{"formula": "low-density non-crystalline InGaZnO4 (mass density 5.53 g/cm³)", "case": "O atom (bonded to 1 In, 1 Ga and 1 Zn at 1.81 to 2.12 Å), quenched structure 6, no defects", "xc": "LAK on r2SCAN geometries", "remark": "such values missed their lab check; a learned potential made the glass", "NQCC C_Q for ¹⁷O [MHz]": 3.87}
{"formula": "amorphous In-Ga-Zn oxide (In:Ga:Zn = 10:1:1)", "case": "O atom (bonded to 3 In and 1 Zn; 2.91 Å from the defect) at interstitial H (charge -1; as H on metal; nearest metals In at 1.8 Å, In at 2.1 Å, Ga at 2.9 Å, In at 3.6 Å and In at 3.7 Å)", "xc": "DFT (r2SCAN)", "remark": "such values missed their lab check; a learned potential made the glass; usually not the lowest form at this charge", "NQCC C_Q for ¹⁷O [MHz]": 1.16, "electric field gradient asymmetry parameter": 0.35}
{"formula": "amorphous In-Ga-Zn oxide (In:Ga:Zn = 2:1:1)", "case": "O atom (bonded to 3 In and 1 Zn at 2.04 to 2.40 Å), defect-free, quenched sample 7", "xc": "DFT (r2SCAN)", "remark": "such values missed their lab check; a learned potential made the glass", "NQCC C_Q for ¹⁷O [MHz]": 2.62, "electric field gradient asymmetry parameter": 0.49}
{"formula": "amorphous In-Ga-Zn-O (In:Ga:Zn = 2:1:2)", "case": "O atom (bonded to 3 In and 1 Zn; 3.02 Å from the defect) at an O vacancy (charge 0; the missing O was bonded to 1 In and 2 Ga; nearest metals Ga at 1.2 Å, In at 1.9 Å, Ga at 2.1 Å, Ga at 3.3 Å and Zn at 3.4 Å)", "xc": "DFT (r2SCAN)", "remark": "such values missed their lab check; a learned potential made the glass; it may ionize in a larger cell", "NQCC C_Q for ¹⁷O [MHz]": 1.78, "electric field gradient asymmetry parameter": 0.63}